DFT results

Si [No. 206]
functional: DFT (PBEsol)
lowest optical phonon at the zone centre (negative if imaginary): 149.2 cm⁻¹

LaY3As4 [Cmmm]
functional: PET-OMat-S (machine-learned potential)
lowest optical phonon at the zone centre (negative if imaginary): 84.27 cm⁻¹

Sc₅Ta₄S [No. 139]
functional: PET-OMat-S (machine-learned potential)
lowest optical phonon at the zone centre (negative if imaginary): 34.45 cm⁻¹

OsFeNi₄ [No. 47]
functional: MACE-MPA-0 (machine-learned potential)
lowest optical phonon at the zone centre (negative if imaginary): 83.02 cm⁻¹

CsRbAgBi [No. 40]
functional: DFT (PBEsol)
lowest optical phonon at the zone centre (negative if imaginary): 16.99 cm⁻¹

YAgCuGa [No. 216]
functional: r2SCAN meta-GGA
lowest optical phonon at the zone centre (negative if imaginary): 92.31 cm⁻¹

Zr₄Mn₂Ir₄NiPtAl₄ [No. 121]
functional: MACE-MPA-0 (machine-learned potential)
lowest optical phonon at the zone centre (negative if imaginary): 57.13 cm⁻¹

CsVI6 [F-43m]
functional: PET-OMat-S (machine-learned potential)
lowest optical phonon at the zone centre (negative if imaginary): 13.72 cm⁻¹